In2Sc3YN6 (P3m1), neutral scandium antisite on the indium site (Sc_In) (site 1 of 2), 48-atom supercell, referenced to the pure elements / r2SCAN+D3(BJ) / E_f: -4.3 eV
TlLiCs2Cl6 (Fm-3m), neutral chlorine vacancy (V_Cl), cell size N_atoms = 30 / r2SCAN / calculated widest DOS gap near the Fermi level EF: 2.210 eV / calculated electronic gap between occupied and empty levels: 0.249 eV